Calculated properties

Si, gold at a substitutional site neighboring a hydrogen interstitial, charge 0, spin 1, about Cs symmetry, nucleus: Si with 3 Si at 2.33 to 2.35 Å and 1 Au at 2.36 Å, 2.36 Å from the atom with the most spin; PBEsol on HSE06 geometries (remark: the ground state is unsure; the isotropic part lacks core polarization); ²⁹Si a_iso: -9.33 MHz; ²⁹Si anisotropic HFCC A_aniso (A∥ = A_iso + 2A_aniso): -4.60 MHz
zinc blende SiGe, silicon-site vacancy, an ordered alloy, charge -3, spin 1/2, about C2v symmetry, nucleus: Si with 4 Ge at 2.40 to 2.43 Å, 2.43 Å from the atom with the most spin, mean of 4 alike; HSE06 hybrid DFT (remark: the isotropic part lacks core polarization); ²⁹Si a_iso: -3.68 MHz; ²⁹Si anisotropic HFCC A_aniso (A∥ = A_iso + 2A_aniso): -1.57 MHz
β-Si3N4 (space group P63/m, No. 176), antimony incorporated on the silicon sublattice, charge 0, spin 1/2, about Cs symmetry, nucleus: Si with 4 N at 1.67 to 1.74 Å, 3.07 Å from the atom with the most spin, mean of 2 alike; PBEsol on HSE06 geometries (remark: this charge is never the stable one; the isotropic part lacks core polarization); ²⁹Si a_iso: -8.06 MHz; ²⁹Si anisotropic HFCC A_aniso (A∥ = A_iso + 2A_aniso): -2.48 MHz
α-quartz SiO2 (space group P3221, No. 154), arsenic incorporated on the silicon sublattice neighboring a native oxygen interstitial, charge 0, spin 1/2, about C1 symmetry, nucleus: Si with 4 O at 1.61 to 1.62 Å, 2.98 Å from the atom with the most spin; HSE06 hybrid DFT (remark: the isotropic part lacks core polarization); ²⁹Si a_iso: 6.36 MHz; ²⁹Si anisotropic HFCC A_aniso (A∥ = A_iso + 2A_aniso): -0.51 MHz
zinc blende SiC, oxygen incorporated on the carbon sublattice, 3C polytype, charge +1, spin 1/2, about Td symmetry, nucleus: Si with 4 C at 1.88 to 1.92 Å, 2.99 Å from the atom with the most spin, mean of 12 alike; r²SCAN on HSE06 geometries (remark: the cell is far too small for this state; the isotropic part lacks core polarization); ²⁹Si a_iso: -1.96 MHz; ²⁹Si anisotropic HFCC A_aniso (A∥ = A_iso + 2A_aniso): -0.40 MHz